Computed values

NiAu (space group R-3m), neutral antisite Ni on the Au sublattice (NiAu), 32-atom cell, Au-rich by MACE-MPA-0 (machine-learned potential) => defect formation enthalpy ΔHf -0.41 eV
Sr3GaP3 (space group Cmce), neutral Sr vacancy (8-fold site), 28-atom cell, from the pure elements by PET-OMat-S+D3(BJ) (machine-learned potential) => defect formation enthalpy ΔHf 4.34 eV
Pb3SeTe2 (space group P-3m1), neutral antisite Pb on the Te sublattice (PbTe), 24-atom cell, from the pure elements by PBE => defect formation enthalpy ΔHf 2.34 eV
InGaNAs (space group P3m1), neutral Ga vacancy, 36-atom cell, from the pure elements by PBEsol => defect formation enthalpy ΔHf 2.51 eV